Task: estimate the rMS-RPBEl result for the orthorhombic Fr2Te3(110) surface (No. 36) (20.8 Å thick layer).
Answer: electron affinity χ 2.88 eV

Q: What does PET-MAD-S 1.6 (machine-learned potential) give for an In atom occupying a Zn lattice site (In_Zn) (site 2 of 3) in orthorhombic Sr2Zn4AlSn3 (No. 21) (1/12 substitution)?
A: The substitution energy E_sub is 0.31 eV.

Q: What does TASK give for Ga6AlAs7 (R3)?
A: The calculated largest gap near E_F is 1.888 eV and the calculated energy gap between occupied and unoccupied states is 1.888 eV.

Task: estimate the rev-vdW-DF2 result for monoclinic PbGeSe2 (No. 8).
Answer: G_VRH 15.27 GPa, modulus of elasticity (Hill average) 38.52 GPa, energy of mixing ΔE_mix (reference states: GeSe and PbSe, both in space group R-3m) 35.63 meV per atom and ν_H 0.261

Task: estimate the HSE06 result for Pd substituting for Pt (site 3 of 4) in Fe2CoPt3 (P4/mmm) (16.7% Pd).
Answer: average DOS within approximately ±0.4 eV of the Fermi level 0.403 states/eV per atom, near-E_F spin polarization -50.39 %, total spin magnetic moment of the cell 20.2 Bohr magnetons and largest local spin magnetic moment μ_spin 3.548 Bohr magnetons

Task: estimate the r2SCAN result for tetragonal LaNiCuAl2 (No. 129).
Answer: average DOS within approximately ±0.2 eV of the Fermi level 0.787 states/eV per atom

Task: estimate the PET-OMAD-S (machine-learned potential) result for a neutral La monovacancy (V_La) in tetragonal La2PtAu3Al4 (No. 115) (pure-element reservoirs, 30-atom supercell).
Answer: defect formation energy 3.58 eV

Task: estimate the r²SCAN+D3(BJ) result for monoclinic Y4O2I3Br (No. 8).
Answer: heat of formation -2.44 eV/atom

Task: estimate the MS-PBEl result for the tetragonal BaYPt2(110) surface (No. 123) (10.1 Å thick layer) (remark: doubtful: it includes the strain energy of another functional's geometry).
Answer: E_surf 0.67 J m⁻²

Q: What does vdW-DF-cx give for the tetragonal RhCu4Zn5(101) surface (No. 123) (11.6 Å thick layer)?
A: The electron work function is 3.99 eV.

Q: What does HSE06 give for BaSrLa2V2O8 (Amm2) (remark: doubtful)?
A: The calculated band-gap energy is 0.80 eV.

Q: What does r2SCAN give for the rhombohedral La2RuSi(11-20) surface (No. 160) (4.2 Å thick layer)?
A: The E_surf is 0.95 J m⁻².

Task: estimate the r2SCAN result for the cubic TaFe(110) surface (No. 221) (8.6 Å thick layer) (remark: doubtful: it includes the strain energy of another functional's geometry).
Answer: E_surf 2.80 J m⁻²

Task: estimate the PBEsol result for FeCo2PdN (P2/m).
Answer: lattice parameter a 3.736 Å, b-axis lattice constant 3.737 Å and lattice constant c 3.805 Å

Task: estimate the r²SCAN+rVV10 result for trigonal WMoS2Te2 (No. 164).
Answer: heat of formation -0.56 eV/atom

Task: estimate the PET-OMat-S (machine-learned potential) result for Al substituting for W in hexagonal WSi2 (P6222) (1 in 9).
Answer: substitution energy E_sub 2.76 eV

Task: estimate the HSE06 result for tetragonal ScZrIn (No. 107) (remark: doubtful: it includes the strain energy of another functional's geometry).
Answer: heat of formation -0.36 eV/atom

Q: What does WC give for monoclinic Rh16PbGe11Si4 (No. 8)?
A: The average DOS within approximately ±0.4 eV of the Fermi level is 0.447 states/eV per atom.

Q: What does r²SCAN+rVV10 give for a Sc atom occupying a Ti lattice site (Sc_Ti) in trigonal ZrTiSnS6 (No. 156) (1/4 substitution)?
A: The calculated energy gap between occupied and unoccupied states is 0.000 eV.

Task: estimate the PET-MAD-S 1.6 (machine-learned potential) result for MgPd6Ag5 (Cmmm).
Answer: G_VRH 35.18 GPa, modulus of elasticity (Hill average) 95.80 GPa, ν_H 0.362, aggregate compressional wave velocity V_P 3.956 km/s, shear sound speed (polycrystalline) 1.842 km/s and Debye temperature derived from elastic moduli 244.8 K

Q: What does r2SCAN give for tetragonal CaScSb (No. 129)?
A: The lattice parameter a is 4.455 Å and the lattice constant c is 8.217 Å.

Q: What does HSEsol give for an Au atom occupying a Rh lattice site (Au_Rh) in cubic ScMnRh2 (No. 225) (1/16 substitution)?
A: The average DOS within approximately ±0.4 eV of the Fermi level is 0.263 states/eV per atom, the near-E_F spin polarization is -13.35 % and the largest local spin magnetic moment μ_spin is 4.315 Bohr magnetons.

Task: estimate the PET-OMat-S (machine-learned potential) result for orthorhombic Mn2Co3Si (No. 65).
Answer: lowest zone-center optical phonon frequency (negative if imaginary) 130.5 1/cm

Task: estimate the r²SCAN+rVV10 result for the tetragonal Ti3FeIr2(110) surface (No. 123) (4.1 Å thick layer).
Answer: net spin moment 0.30 μB per atom

Q: What does r2SCAN give for the monoclinic Fe2Co3Pt4(001) surface (No. 12) (15.0 Å thick layer)?
A: The average DOS within approximately ±0.2 eV of the Fermi level is 0.597 states/eV per atom, the near-E_F spin polarization is -51.45 % and the largest local spin magnetic moment μ_spin is 3.338 Bohr magnetons.

Q: What does rev-vdW-DF2 give for tetragonal CaCuBi (No. 129)?
A: The average DOS within approximately ±0.4 eV of the Fermi level is 0.175 states/eV per atom.

Q: What does MVS give for the trigonal SrMgAg2Zn2(11-20) surface (No. 164) (9.0 Å thick layer)?
A: The electron work function is 3.53 eV.

Q: What does r²SCAN+D3(BJ)-ATM give for MgHg4STe4 (I-4m2)?
A: The volume per atom is 32.7 A^3/atom.

Task: estimate the MGGAC result for a neutral Ga vacancy (next to 3 As and 1 P) in Ga3Al3PAs5 (Pm) (24-atom cell) (remark: doubtful: the moment doesn't fit the electron count, so bands are partly filled on this k-mesh).
Answer: total spin magnetic moment of the cell 1.227 Bohr magnetons and largest local spin magnetic moment μ_spin 0.328 Bohr magnetons

Task: estimate the HSE12s result for the tetragonal V2CoPd(110) surface (No. 123) (7.4 Å thick layer).
Answer: average DOS within approximately ±0.2 eV of the Fermi level 0.633 states/eV per atom

Q: What does PET-OMat-S (machine-learned potential) give for BaSr2CaS4 (Cmmm)?
A: The G_VRH is 30.45 GPa, the modulus of elasticity (Hill average) is 75.33 GPa, the ω_max(Γ) of the simulation cell is 243.8 1/cm, the energy of mixing ΔE_mix (reference states: Sr3CaS4 and Ba3CaS4, both in space group Cmmm) is -1.205 meV per atom, the ν_H is 0.237 and the aggregate compressional wave velocity V_P is 4.983 km/s.

Q: What does HSEsol give for the tetragonal Ni6SnTeSe(100) surface (No. 107) (7.4 Å thick layer)?
A: The average DOS within approximately ±0.2 eV of the Fermi level is 0.443 states/eV per atom.